Calculated properties

InScAl2N4 (indium scandium aluminum nitride) in Pm, #6, on the lattice of InGaAl2N4; mBJ (remark: doubtful); m$_h$* (harmonic average over directions) 1.905 mₑ
tetragonal Fe$_2$Co$_2$PtNi$_3$ in P4mm, -3% uniaxial deformation along [001]; PBEsol; net magnetic moment μ 1.4 μB/atom
trigonal CoAgNi in P3m1, uniaxially strained by -2.25% along [0001], zero transverse strain; EAM (force field); energy relative to the unstrained structure 5.027 meV per atom; uniaxial stress (+ tensile, − compressive) -5.473 GPa
rhombohedral Gd$_2$SeO in R$\bar{3}$m; PBEsol; theoretical density 9.118 g cm⁻³; mean nearest-neighbour distance 2.571 angstrom; a-axis lattice constant 3.679 angstrom; unit cell dimension c 19.09 angstrom; avg. NN distance at the O site (6 neighbors) 2.476 angstrom
trigonal Cr$_3$O in P$\bar{3}$1c, +2.4% uniaxial deformation along [0001]; PBEsol; cell volume per atom 10 Å^3/atom
paraelectric antimony sulfide iodide in Pnma, -1.2% uniaxial deformation along [010]; r2SCAN+rVV10; m$_h$* (harmonic average over directions) 0.581 mₑ; energy relative to the unstrained structure 0.780 meV per atom; uniaxial stress (+ tensile, − compressive) -0.677 GPa
tetragonal HfCd in P4/nmm; LAK; cell volume per atom 23 Å^3/atom
orthorhombic ordered W$_{0.5}$Mo$_{0.5}$O$_2$ in Cmmm, -0.75% uniaxial deformation along [010]; PBE (remark: without LO-TO splitting); highest optical phonon frequency at Γ 700 cm⁻¹